Computed values

compound	space group	functional	result
ScY3La2Te6	C2/m	r2SCAN+rVV10	bulk modulus K 65 GPa
LiKP2O6	C2/c	r²SCAN	distance to the convex hull 0.0 meV atom⁻¹; atomisation energy per atom 5.09 eV/atom; ρ 2.42 g/cm³
Cu6GeNbS8	P63mc	r²SCAN	bulk modulus K 65 GPa
C12H22Br2	C2/c	r2SCAN+rVV10	V/N 8.5 Å3/atom
PtU2C2	I4/mmm	r²SCAN	real relative permittivity (n² − k²) at 633 nm 10; imaginary part of the dielectric function at 633 nm 15
InZrPt2	Pmmn	r²SCAN	σ_abs/V for a small spherical nanoparticle in water at λ = 400–700 nm 14 μm²/μm³; σ_abs/V for a small spherical nanoparticle in water at λ = 700–1350 nm 5.7 μm²/μm³
Hf2FePt9	P4/mmm	r²SCAN	largest magnetic moment from the spin density integrated over an atomic sphere 3.68 μ_B
Ru2BaP2	I4/mmm	r²SCAN	average Bader volume per Ba atom 25.9 Å³; average Bader volume per Ru atom 17.1 Å³; average Bader volume per P atom 19.8 Å³